{"formula": "AlB₂(0001)/ZnRh₂O₄(111) Schottky contact", "xc": "r2SCAN+rVV10 with HSE06 band edges", "remark": "this method failed a lab check: a barrier's change between two metals on one substrate", "Schottky barrier Φn [eV]": 0.629, "Schottky barrier Φp [eV]": 2.31}
{"formula": "MnTe(0001)/Sb₂Te₃(0001) heterointerface", "xc": "r2SCAN+rVV10 with HSE06 band edges", "valence band offset ΔEv (positive if lower in Sb₂Te₃) [eV]": -0.750, "conduction band offset ΔEc (positive if lower in Sb₂Te₃) [eV]": 0.104}